- TlMgO6I (P312): PBEsol B_0 122 GPa
- TaLaN2O (P2_1/c): PBEsol formation energy from the elements -2.13 eV per atom